First-principles data

Task: estimate the r2SCAN result for a Zn atom (neighbours O at 1.92, 1.95 and 1.96 Å; H at 1.72 Å; nearest metal Zn at 2.84 Å; 1.72 Å from the defect) at interstitial H (charge 0; as H on metal; nearest metals Zn at 1.7 Å, Zn at 1.7 Å, Zn at 2.5 Å, Zn at 2.9 Å and Zn at 3.0 Å) in amorphous In-Zn oxide (In:Zn = 1:5) (remark: a learned potential made the glass; the structure isn't a minimum in HSE06; the isotropic part lacks core polarization; this form is never the stable one in HSE06).
Answer: zinc-67 isotropic hyperfine constant -29.3 MHz, smallest-magnitude principal component of the zinc-67 hyperfine interaction -18.5 MHz, intermediate-magnitude principal value of the ⁶⁷Zn hyperfine tensor -28.3 MHz and zinc-67 principal hyperfine parameter A of largest magnitude -41.0 MHz

Q: What does HSE06 on r2SCAN+rVV10 geometries give for charge-compensated Ba-doped tetragonal Hf0.5Zr0.5O2 (P42/nmc) with Ba on 3.12% of cation sites and vacancies on 1.56% of O sites (clamped to the polar phase's (111) plane at -1% biaxial strain, in its own lowest orientation, one quasi-random Zr16Hf15BaO63 cell) (remark: not checked against measurements; the tetragonal cell is distorted, and is tetragonal only on average)?
A: The calculated energy band gap (counting any defect levels) is 5.5 eV.